- amorphous SiO2 film surface with an areal OH density of 4.1/nm², tricarbonyl(trimethylenemethane)ruthenium adsorbed on a full inhibitor layer of (dimethylamino)trimethylsilane (bound by SiMe3(NMe2) + H* → SiC3H9* + C2H7N; 2.8 per nm²), simulation cell cross-section 1.45 nm²: ωB97M-V//r2SCAN+rVV10 (remark: not checked against measurements; one patch of a glass that a learned potential made; the slab has a lower form) molecular adsorption energy (negative if bound) -0.59 eV